Calculations on monoclinic BiK2F8 (C2/m) with HSE06 hybrid DFT yield a calculated band gap of 3.84 eV.
With r2SCAN meta-GGA, we obtain for orthorhombic BiInSr4 (Pmmn) a nearest neighbours (Sr–In) of 3.25 Å, a nearest neighbours (Sr–Bi) of 3.35 Å and a nearest neighbours (Sr–Sr) of 3.72 Å.
Calculations on Sr3InN3 (P63/m) with r2SCAN shifted to the HSE06 gap yield a calculated onset above band gap of 0.45 eV, an onset of direct absorption at 10 per μm of 2.31 eV, a direct absorption at 589 nm of 7.2 per μm and an efficiency of an ideal solar cell 0.5 μm thick by direct absorption of 19.7 %.
Calculations on rhombohedral SnCoO3 (R3c) with r2SCAN+U yield a largest spin moment within a sphere of 2.57 μB, a mean spin splitting in the top 1 eV of filled states of 0.026 eV, a mean spin splitting in the bottom 1 eV of empty states of 0.00 eV and a best other order less best altermagnet of 5.2 meV per magnetic atom.